NbSn2 (I4/mcm) by DFT-r2SCAN → lowest zone-center optical phonon frequency (negative if imaginary) 84.49 cm⁻¹
AgBS2 (C2/m), lattice parameters set to AgBSe2 values by DFT (LDA) → electronic density of states near the Fermi level (within about 0.2 eV) 0.434 states/eV per atom